Computed values

free-standing (001) slab of polar orthorhombic (Pca21) HfO₂ with 4 cation layers, polar axis c, with 1 × (OH⁻ added on the positive face and H⁺ added on the negative face) per 26 Å² cell | HSE06 on r²SCAN+rVV10 geometries (remark: not checked against measurements; sensitive to the arrangement of H) | vacuum level offset ΔE_vac (positive polar face minus negative polar face) 0.00 eV